Simulation summary

With DFT (PBEsol), we obtain for ZrFe₂Si₂ [No. 139] a heat of formation of -0.73 eV per atom.

Calculations on CrTiO₄ [No. 9] with hybrid DFT (HSE06) yield a heat of formation of -2.49 eV per atom.

Calculations on La3ScGe3 [P-62m] with DFT (r2SCAN) yield a heat of formation of -0.70 eV per atom.

With r2SCAN+rVV10, we obtain for AgZnBSe3 [C2221] a heat of formation of -0.34 eV per atom.

Calculations on Ga₂O₂(SeO₃) [No. 14] with r2SCAN+rVV10 yield a heat of formation of -1.65 eV per atom.

Calculations on GeSeS₃ [No. 63] with r2SCAN+rVV10 yield a heat of formation of -0.16 eV per atom.

Calculations on Ra₄AcThMo₂O₁₂ [No. 6] with hybrid DFT (HSE06) yield a heat of formation of -2.75 eV per atom.

Calculations on InMoO [No. 2] with DFT (r2SCAN) yield a heat of formation of -1.01 eV per atom.